First-principles data

Within rev-vdW-DF2, BOC(CH<sub>3</sub>)(CHC(CH<sub>3</sub>)(O)) on the (111) surface of nickel (remark: some starts fell apart, so it may be short-lived) is found to have a smallest bond length between B of the adsorbate and Ni of the surface of 1.93 Å, a smallest bond length between C of the adsorbate and Ni of the surface of 2.00 Å, a smallest bond length between O of the adsorbate and Ni of the surface of 1.97 Å, an intramolecular B–O bond length of the adsorbed species of 1.36 Å, a maximum O–C bond distance in the adsorbate of 1.44 Å and a longest intra-adsorbate C-C bond length of 1.51 Å. BH3 adsorbed on bare NiAl(110) (coverage 1.08 per nm², intact) was studied in vdW-DF2, where its shortest B_ads–Ni_surf bond distance equals 2.25 Å.